Q: What does TPSS give for a 2D sheet of HfZrS₄?
A: The calculated band-gap energy is 1.27 eV.

Q: What does HSE06@PBE give for KAgAlF5 [Pmmm]?
A: The calculated band-gap energy is 5.27 eV.

Task: estimate the PBE0@PBE result for a (112̄0)-oriented surface of 2H-aluminum phosphide (3.9-Å-thick slab).
Answer: calculated band-gap energy 3.72 eV
As measured, bulk AlP (zincblende, F-43m) has a band gap of 2.45 eV (298 K, indirect).

Q: What does HSE06@PBE give for In3P2As [Imm2]?
A: The calculated band-gap energy is 0.86 eV.